MoP in P-6m2, Ga migration by the interstitial mechanism | DFT (r2SCAN) (remark: not checked against measurements) | in-plane migration barrier, (001) plane 0.93 eV | migration barrier in all three dimensions 1.08 eV | transition-state solution energy of Ga, highest saddle, vs. elemental bulk Ga 6.36 eV
W2C in P-31m, Mn migration by the interstitial mechanism | RPBE on r²SCAN geometries (remark: not checked against measurements; a lower path may be missing) | in-plane migration barrier, (001) plane 1.00 eV | upper bound on the barrier to 3D long-range migration, Em 1.12 eV | transition-state solution energy of Mn, highest saddle, vs. elemental bulk Mn 4.83 eV
ZrC (zirconium carbide) in Fm-3m, Pd diffusion by exchange with a vacancy, C-site substitutional–vacancy pair, vacancy also on the C site | DFT (r2SCAN) (remark: not checked against measurements; activation energies built on it missed their lab check) | migration barrier in all three dimensions 3.23 eV | highest saddle-point energy for solute jumps, relative to the most stable solute–vacancy pair 1.57 eV
Hf in P63/mmc, Os migration by the vacancy mechanism, on Hf's site, paired with a vacancy of Hf | PBEsol on r²SCAN geometries (remark: not checked against measurements) | in-plane migration barrier, (001) plane 1.04 eV | upper bound on the barrier to 3D long-range migration, Em 1.16 eV | highest saddle-point energy for solute jumps, relative to the most stable solute–vacancy pair 1.04 eV | solute–vacancy binding enthalpy at 0 K (positive when the pair is bound) 0.20 eV
Ti2AlN in P63/mmc, In migration by the interstitial mechanism | optB86b-vdW on r²SCAN geometries (remark: not checked against measurements) | in-plane migration barrier, (001) plane 0.90 eV | upper bound on the barrier to 3D long-range migration, Em 11.85 eV | transition-state solution energy of In, highest saddle, vs. elemental bulk In 3.45 eV
RhAl (rhodium aluminide) in Pm-3m, Cr diffusion by exchange with a vacancy, Rh-site substitutional–vacancy pair, vacancy also on the Rh site | optB86b-vdW on r²SCAN geometries (remark: not checked against measurements; an upper bound; activation energies built on it missed their lab check) | migration barrier in all three dimensions 3.38 eV | highest saddle-point energy for solute jumps, relative to the most stable solute–vacancy pair 3.00 eV
Zr (zirconium) in P6_3/mmc, Sn diffusion by exchange with a vacancy, Zr-site substitutional–vacancy pair, vacancy also on the Zr site | DFT (r2SCAN) (remark: not checked against measurements) | in-plane migration barrier, (001) plane 0.96 eV | upper bound on the barrier to 3D long-range migration, Em 1.21 eV | highest saddle-point energy for solute jumps, relative to the most stable solute–vacancy pair 0.96 eV | solute–vacancy binding enthalpy at 0 K (positive when the pair is bound) 0.12 eV
NbN (niobium nitride) in P-6m2, Ge diffusion by exchange with a vacancy, N-site substitutional–vacancy pair, vacancy also on the N site | DFT (r2SCAN) (remark: not checked against measurements; a structure wasn't relaxed in its final electronic state; activation energies built on it missed their lab check) | in-plane migration barrier, (001) plane 4.05 eV | upper bound on the barrier to 3D long-range migration, Em 5.81 eV | highest saddle-point energy for solute jumps, relative to the most stable solute–vacancy pair 3.03 eV
Ti5Si3 (pentatitanium trisilicide) in P6_3/mcm, Cd interstitial migration | RPBE on r²SCAN geometries (remark: not checked against measurements; a structure wasn't relaxed in its final electronic state) | migration energy along [001] 1.33 eV | upper bound on the barrier to 3D long-range migration, Em 4.06 eV | transition-state solution energy of Cd, highest saddle, vs. elemental bulk Cd 3.76 eV | true interstitial energy above the ground-state configuration on a host lattice site 0.53 eV | direct interstitial hopping barrier (no intermediate substitutional configuration) 0.80 eV
TiB2 (titanium diboride) in P6/mmm, Pt diffusion by exchange with a vacancy, Ti-site substitutional–vacancy pair, vacancy also on the Ti site | RPBE on r²SCAN geometries (remark: not checked against measurements; activation energies built on it missed their lab check) | in-plane migration barrier, (001) plane 5.06 eV | upper bound on the barrier to 3D long-range migration, Em 8.50 eV | highest saddle-point energy for solute jumps, relative to the most stable solute–vacancy pair 2.12 eV
TaB2 (tantalum diboride) in P6/mmm, Ni diffusion by exchange with a vacancy, Ta-site substitutional–vacancy pair, vacancy also on the Ta site | optB86b-vdW on r²SCAN geometries (remark: not checked against measurements; activation energies built on it missed their lab check) | in-plane migration barrier, (001) plane 4.73 eV | upper bound on the barrier to 3D long-range migration, Em 7.50 eV | highest saddle-point energy for solute jumps, relative to the most stable solute–vacancy pair 4.73 eV
Nb2N (diniobium nitride) in P-31m, Os diffusion by exchange with a vacancy, Nb-site substitutional–vacancy pair, vacancy also on the Nb site | DFT (r2SCAN) (remark: not checked against measurements; activation energies built on it missed their lab check) | in-plane migration barrier, (001) plane 3.06 eV | upper bound on the barrier to 3D long-range migration, Em 3.66 eV | highest saddle-point energy for solute jumps, relative to the most stable solute–vacancy pair 2.48 eV
TiSi2 (titanium disilicide) in Cmcm, Fe diffusion by exchange with a vacancy, Ti-site substitution plus Ti vacancy, a < c < b cell convention | optB86b-vdW on r²SCAN geometries (remark: not checked against measurements; an upper bound; activation energies built on it missed their lab check) | migration energy along [100] 3.77 eV | in-plane (010) migration barrier, upper bound 4.18 eV | highest saddle-point energy for solute jumps, relative to the most stable solute–vacancy pair 2.76 eV
IrO2 (iridium oxide) in P4_2/mnm, Cr diffusion by exchange with a vacancy, Ir-site substitutional–vacancy pair, vacancy also on the Ir site | DFT (r2SCAN) (remark: not checked against measurements; activation energies built on it missed their lab check) | migration barrier in all three dimensions 4.78 eV | highest saddle-point energy for solute jumps, relative to the most stable solute–vacancy pair 3.49 eV
Ta4N5 in I4/m, Hf migration by the interstitial mechanism | PBEsol on r²SCAN geometries (remark: not checked against measurements) | migration energy along [001] 5.81 eV | upper bound on the barrier to 3D long-range migration, Em 5.81 eV | transition-state solution energy of Hf, highest saddle, vs. elemental bulk Hf 4.81 eV
Si2N2O in Cmc21, Fe migration by the interstitial mechanism, path: the lowest for long-range travel along one line, charge +2 | DFT (PBEsol) (remark: not checked against measurements) | diffusion barrier 0.64 eV | activation volume for migration (positive when the barrier increases with pressure) 11.2 Å³